First-principles data

Ba3Sr2Au4Zn2 (P-3m1) by r²SCAN+rVV10 → mean Bader basin volume (Ba) 28.2 Å³, mean Bader basin volume (Sr) 34.7 Å³, mean Bader basin volume (Au) 40.4 Å³, mean Bader basin volume (Zn) 21.2 Å³